Computed values

reaction CoCp(CO)2* → CoCp(CO)* + CO* on Si-terminated CoSi2(111) precovered with 3.4 (Cp) per nm², surface cell area 1.49 nm²; rev-vdW-DF2 (remark: this method missed its lab check on clean surfaces' barriers; the barrier may be far too high, as the path may not begin at the reactant's lowest pose; the layer rearranges into a higher form than its reference, and a lower one may exist; the search may have missed a lower arrangement of the layer); forward activation barrier from the adsorbed reactant: 1.33 eV; transition-state energy referenced to the vapor-phase reactant: 0.69 eV
β-gallium oxide [C2/m, monoclinic], Zn-on-Ga substitution, Ga site type: 4 × O at mean 1.84 Å, spin polarization 1 μB at q = 0 and 0 μB at q = -1, metastable minimum used for q = -1; DD-r²SCAN (remark: the host also self-traps holes; from an extrapolated curve; such barriers missed their lab check, and real ones can be far lower); classical hole capture barrier at charge -1 from the configuration coordinate diagram: 0.11 eV
Si₀.₅Ge₀.₅(100) decorated with OH on each dimer's Si atom and H on its Ge atom, zigzag along the row, band of the rock of CH3 bonded to N (the 2nd highest in wavenumber of 3 such; 3 modes per cell) at the reacting site after the step O-H* + Hf(NMe2)4 → O-Hf(NMe2)3* + HNMe2, cell area 1.2 nm²; r²SCAN+rVV10 (remark: one random arrangement of the alloy; the product may have lower forms); harmonic vibrational frequency (intensity-weighted average): 1148 cm-1; vibrational wavenumber in the harmonic approximation with hydrogen exchanged for deuterium: 923 cm-1
α-cristobalite SiO2(101) with 4.9 single silanols per nm², band of the bend of CH bonded to two C (the 5th highest in wavenumber of 8 such; one mode per cell) at the reacting site after the step O-H* + SiPh(OMe)3 → O-SiPh(OMe)2* + MeOH, 1.6 nm² cell; r²SCAN+rVV10 (remark: not checked against measurements; the product may have lower forms); IR intensity per cell with the field normal to the surface: 0.2 km/mol
In vacancy near the interface of Al₂O₃ on cation-terminated In₀.₅Ga₀.₅As(001), 3.3 Å into the In0.5Ga0.5As from interface 2, the lower cation-terminated (001) face of In0.5Ga0.5As against Al2O3, at a site bonded to 4 As; TASK (remark: one site in one model; shallow levels aren't counted; the defect moves or rebonds away from this site; includes a wider rearrangement of the stack); stable charge state at the VBM of In₀.₅Ga₀.₅As: 3 e; favored charge state under n-type-limit conditions, E_F = E_C of In₀.₅Ga₀.₅As: -1 e
SnS-type monolayer SnGeTe₂ with Ge and Te in the upper half and Sn and Te in the lower half, relaxed from a polar initial structure; HSE06 on r²SCAN+rVV10 geometries (remark: not checked against measurements); in-plane component of the 2D polarization: 327 pC/m; electrostatic potential offset of the upper vacuum from the lower vacuum: -0.320 V; effective charge per metal atom averaged over the polar displacement: 5.8 e
amorphous Ga-Zn oxide (Ga:Zn = 1:5), O atom (bonded to 1 Ga and 3 Zn at 1.88 to 2.07 Å), defect-free, quenched sample 6; HSE06 on r²SCAN geometries (remark: such values missed their lab check; a learned potential made the glass; the sign means little, as η is near 1); nuclear quadrupole coupling constant C_Q of ¹⁷O: 2.91 MHz
θ-alumina, N-on-O substitution complexed with a Ga-on-Al substitution, charge 0, spin 1/2, on the Al site with 4 O at a mean 1.77 Å and the O site with 3 Al at a mean 1.79 Å, about C1 symmetry, nucleus: Al with 5 O at 1.88 to 2.02 Å and 1 N at 1.90 Å, 1.9 Å from the atom with the most spin; DD-PBE0 on HSE06 geometries; ²⁷Al quadrupolar coupling constant: -7.80 MHz; spin-up minus spin-down electron count in the atom's Voronoi cell: -0.002 electrons
amorphous mixed oxide of indium, gallium and zinc in the atomic proportions 1:3:6, Zn atom (bonded to 5 O at 1.93 to 2.45 Å), quenched, defect-free, sample ID 8; DFT-r2SCAN (remark: such values missed their lab check; a learned potential made the glass); C_Q (e²qQ/h) of ⁶⁷Zn: 22.3 MHz; asymmetry parameter η of the electric field gradient tensor: 0.73
RP Ca₄Ti₃O₁₀, (001) film at +2% biaxial strain, space group Pc, the ideal Ruddlesden-Popper cell's axes a ≤ b; DFT-PBEsol (remark: the same calculation in PBEsol on the r2SCAN+rVV10 structure missed its lab check; the Ruddlesden-Popper cell can't hold tilts that may lower it); ion-clamped dielectric constant in the a direction: 5.37; optical dielectric constant along the b axis: 5.37; ε_∞ along c: 5.34
wurtzite ZnS with 25% Cd on the cation sublattice, zero pressure, one Zn₃₆Cd₁₂S₄₈ SQS; r²SCAN+rVV10; mean bond length of zinc atoms: 2.335 Å
amorphous-phase Na₂Si₂O₅, one He atom, at one cell's bottleneck, in a ring of 3 Na, 2 Si and 5 O atoms, centred 1.96 Å from the nearest atom of the undisturbed glass, closest contact He to Na 2.12 Å; r²SCAN on r²SCAN+rVV10 geometries (remark: not checked against measurements; a learned potential made the glass); permeation energy barrier ΔE_perm (top of the easiest pathway through the glass, with the free gas as zero): 0.45 eV; diffusion activation energy E_D (maximum along the most favourable pathway through the glass, measured from the most stable site): 0.45 eV
V_O–H complex near the a-Al₂O₃/a-SiO₂ interface, z = 5.2 Å into amorphous Al₂O₃, with z = 0 at interface 1; DFT-HSE06 (remark: one site in one model; shallow levels aren't counted; the passivant doesn't stay bonded at the defect; includes a wider rearrangement of the stack; its depth differs with its charge); stable charge state q at E_F = E_V (amorphous Al₂O₃): 3 e; equilibrium defect charge in the n-type limit, E_F = E_C of amorphous Al₂O₃: -1 e
amorphous In-Ga-Zn oxide (In:Ga:Zn = 10:1:1), O atom (bonded to 1 In and 2 Ga; 2.76 Å from the defect) at an O vacancy holding two H (charge +2; as one H on metal and a hydroxyl; the missing O was bonded to 2 Ga and 1 Zn; nearest metals Ga at 1.8 Å, Zn at 1.9 Å, Ga at 2.8 Å, Ga at 3.2 Å and In at 3.5 Å); LAK on r²SCAN geometries (remark: such values missed their lab check; a learned potential made the glass); nuclear quadrupole coupling constant C_Q of ¹⁷O: 6.03 MHz
interfacial Mg at coincident Cu(001)/TiN(001), 0.83 nm² of interface per solute atom, surface cell ratio 13:9, relative rotation 33.7°, residual TiN strain 1.5% / 1.5%; DFT-r2SCAN (remark: this method missed its lab check; an idealized interface, with no sites tried inside the TiN); Rice-Wang ΔW_sep per solute, solute retained on the cleaved Cu surface (< 0 embrittling): -0.14 eV; ΔW_sep per unit area, solute staying with the Cu slab on separation: -0.03 J m⁻²
clean (101̄0)-oriented AlN surface, Ta atom (in C8H24N4Ta; bonded to 4 N, and to N of the surface) of reacted Ta(NMe2)5 (split into C8H24N4Ta (on Al and N) and C2H6N (on Al)), at a coverage of 0.59/nm²; HSE06 ΔSCF on r²SCAN+rVV10 geometries (remark: its lab check passed, but had no case like this; its calibration, in a metal, may not carry over; other products may be lower; less sure, as electrons probably drifted into a level that the hole pulls down; less sure for a transition metal in a compound); Ta 4f7/2 binding energy (referenced to the vacuum level of the adsorbate-free surface, calibrated to one measured line): 31.04 eV